DFT results

At the r2SCAN level, O interstitial in an amorphous Ga-Zn mixed oxide (Ga:Zn = 2:1 by moles of metal) (peroxide site (stable at charge 0), O(1) coordinated by Ga 1.96 Å, Zn 2.02 Å, O(2) by Zn 1.98 Å, Ga 1.98 Å) (remark: a learned potential made the glass; not checked against measurements, and a related check on crystals missed; a single hole may be bound too weakly; one site in one model; includes a lasting rearrangement of the glass) shows a (0/−) defect level below the bottom of the conduction band of 1.28 eV, a (−/2−) defect level below the bottom of the conduction band of 1.60 eV, a (0/−) defect level above the top of the valence band of 0.61 eV and a (−/2−) defect level above the top of the valence band of 0.29 eV. At the r2SCAN on HSE06 geometries level, substitutional Co on the Ti site in tetragonal strontium titanate (charge 0, spin 1/2, about C1 symmetry, nucleus: Co with 6 O at 1.82 to 1.95 Å, part of the defect and with the most spin) (remark: transition-metal guests' couplings missed their lab check; some of the distortion may be the host's own; the orbital term is left out, and may be large; in a test radical the isotropic part was over 25% off the all-electron value) shows an isotropic hyperfine coupling constant of ⁵⁹Co of -104 MHz and a ⁵⁹Co anisotropic HFCC T (A∥ = a_iso + 2T) of -152 MHz. According to DD-RSH-CAM, interstitial Mo in ordered In0.25Al0.75As [P-43m] (alloy with ordered site occupancies) (remark: a lower state may be missing; a further charge may be stable; this method missed its lab check) has a lowest value of q among the stable charge states of 0.00 e. According to RPBE//rev-vdW-DF2, the reaction Ti(CH3)2Cp2* → Ti(CH3)Cp2* + CH3* on Si-terminated C54-TiSi2(111) precovered with 17.6 Ti per nm² (in-plane cell area 1.82 nm²) (remark: the program warned about an electronic state; a lower path, on which other bonds change too, may exist; only an estimate, as no saddle converged) has a transition-state energy referenced to the vapour-phase reactant of -0.39 eV. At the transition-state theory on HSE06-D3(BJ)//r2SCAN+rVV10 with a ωB97M-V cluster correction level, the reaction NH2(g) + H* → NH3(g) (abstraction by a radical) at a surface C atom on H-covered diamond(111) (0.88 nm² cell) (remark: r2SCAN+rVV10 missed its lab check on barriers) shows a log10 of the number of barrier crossings per second per free site from the gas at 1 Torr, 700 °C of 2.7, a log10 of the number of barrier crossings per second per free site from the gas at 1 Torr, 900 °C of 3.0 and a log10 of the number of barrier crossings per second per free site from the gas at 1 Torr, 1100 °C of 3.2. According to rev-vdW-DF2, the band of the Hf-O stretch of OH bonded to two Hf (mixed with the antisymmetric Hf-O stretch of O bonded to four Hf; antisymmetric Hf-O stretch of O bonded to C and two Hf; one mode per cell) at the reacting site after the step O-H* + Hf(OMe)4 → O-Hf(OMe)3* + MeOH on hydroxylated m-HfO2(-111) with 2.3 terminal and 2.3 bridging OH groups per nm² (in-plane cell area of 1.3 nm²) (remark: such values missed their lab check in r2SCAN+rVV10; the product may have lower forms; less sure, as it couples to atoms that were held) has a harmonic frequency of 493 cm-1. At the RPBE//rev-vdW-DF2 level, Hf(NH2)I3* → Hf(NH2)I2* + I* on Hf/N-terminated HfN(100) (remark: this method puts whole depositions too far uphill) shows a ΔrE for separately adsorbed species of 0.30 eV. At the transition-state theory on r2SCAN+rVV10 with RPBE's prefactor level, a single adatom of Cr at a step of type A (square microfacet) on Co(0001) (remark: this method missed its lab check on barriers; functionals disagree on its spin) shows a hop frequency per pathway along the bottom of the step at 25 °C of 1.3e+09 s⁻¹, a hop frequency per pathway along the bottom of the step at 100 °C of 6.4e+09 s⁻¹, a hop frequency per pathway along the bottom of the step at 250 °C of 3.9e+10 s⁻¹ and a hop frequency per pathway along the bottom of the step at 400 °C of 1e+11 s⁻¹.